Q: What does RPBE//rev-vdW-DF2 give for (CH₃)₃CNH₂ on Ru(0001) precovered with 1.3 ethylbenzene molecules per nm² (1.59 nm² cell, PhEt: ethylbenzene) (remark: the same calculation in rev-vdW-DF2 missed its lab check on clean surfaces; the clean surface's cell may differ in width)?
A: The change in adsorption energy from the clean surface (positive if weaker) is 0.25 eV.